Within rev-vdW-DF2, LaOs2GaCuC [P4mm] is found to have a density of states within about 0.4 eV of the Fermi energy of 0.457 states/eV per atom.
As substituting for Al (next to 3 C) in Al6C3N2 [R-3m] (1 in 18) was studied in r²SCAN, where its cell parameter a equals 3.249 Å, its length of lattice vector c equals 40.26 Å, its average distance from the impurity site to the 3 nearest atoms equals 1.877 Å and its change in average atomic volume equals -0.428 %.
Within LDA, the (110) Pb3Sn2S3Se2 surface [I4mm, #107] (11.8 Å film) (remark: doubtful: it includes the strain energy of another functional's geometry) is found to have a surface energy of 0.26 J m⁻².
Within r²SCAN, a neutral germanium vacancy (next to 2 Ge, 2 Mo, 3 Si and 3 W) in W2MoGe3Si3 [Cm, #8] (27-atom cell, from the pure elements) is found to have a defect formation enthalpy ΔH_f of 1.80 eV.
ordered InAs0.5Sb0.5 [Pmc2_1, #26] was studied in PBEsol, where its B_0 equals 48 GPa.
The (110) surface of Mo-Al compound MoAl4 [I4/m, #87] (9.3 Å film) was studied in r2SCAN+SOC, where its computed band gap equals 0.00 eV.
Within MS1, Pb substituting for Mg (site 3 of 3) in Mg3NbIr4 [P4/mmm] (1 in 12) is found to have a density of states within about 0.4 eV of the Fermi energy of 0.188 states/eV per atom.
Within PBEsol, Mg2Cd3SeSTe3 [C222_1, #20] is found to have a volume of 30.6 Å³ per atom.